When Sn(NMe2)4 adsorbed on α-cristobalite SiO2(101) with 4.9 single silanols per nm² (not dissociated, surface concentration 0.61E14 cm-2) is calculated with rev-vdW-DF2//r2SCAN+rVV10 (remark: the same calculation in r2SCAN+rVV10 missed its lab check), the adsorption energy (negative if bound) is -1.24 eV.

When PhSH adsorbed on amorphous HfO2 with 6.7 OH per nm² (not dissociated, surface concentration 0.84E14 cm-2) is calculated with r2SCAN+rVV10 (remark: not checked against measurements; one small patch, and a learned potential made the glass), the adsorption energy (negative if bound) is -1.06 eV.

We ran ωB97M-V//r2SCAN+rVV10 on CO2 on Si(100)(2×1) with a single OH and a single H on each dimer, the OH groups aligned on one side of the row (not dissociated, surface concentration 0.85E14 cm-2) (remark: not checked against measurements; at best metastable, as a reacted form is lower in r2SCAN+rVV10) and found that its adsorption energy (negative if bound) is -0.31 eV.

When NF3 adsorbed on Mo(110), with half a layer of O in threefold hollows (2×1) (coverage 0.89 per nm², intact) is calculated with r2SCAN+rVV10 (remark: not checked against measurements; at best metastable, as a reacted form is lower in r2SCAN+rVV10), the adsorption energy (negative if bound) is -0.32 eV.

We ran RPA@PBEsol//r2SCAN+rVV10 on SiMe3Cl adsorbed on fluorinated α-Al2O3(0001), with 15.3 bridging F per nm² (not dissociated, surface concentration 0.73E14 cm-2) (remark: not checked against measurements) and found that its adsorption energy (negative if bound) is -0.21 eV.

When GeCl4/NH-terminated TiN(111), NH filling the next N layer (not dissociated, surface concentration 1.08E14 cm-2) is calculated with r2SCAN+rVV10 (remark: not checked against measurements; an idealized termination; at best metastable, as a reacted form is lower in r2SCAN+rVV10), the adsorption energy (negative if bound) is -0.65 eV.